First-principles data

The neutral nitrogen self-interstitial in InTi<sub>4</sub>SbN<sub>2</sub> (P-6m2, No. 187) (32-site supercell) was studied in r2SCAN+D3(BJ), where its DOS near E<sub>F</sub> (about ±0.4 eV) equals 0.519 states/eV per atom.
Within HSE06+D3(BJ), the neutral sulfur vacancy (site 4 of 10) in MoNbTa<sub>3</sub>S<sub>10</sub> (R3m, No. 160) (45-site supercell) is found to have a DOS near E<sub>F</sub> (about ±0.4 eV) of 0.395 states/eV per atom.
Sc<sub>4</sub>PS<sub>4</sub> (I4/m, No. 87) was studied in MACE-MPA-0 (machine-learned potential) (remark: without LO-TO splitting), where its ω<sub>max</sub>(Γ) equals 340 cm^-1.
NdSbTe (P4/nmm, No. 129) was studied in HSE06, where its total magnetic moment per atom equals 1.0 μB per atom.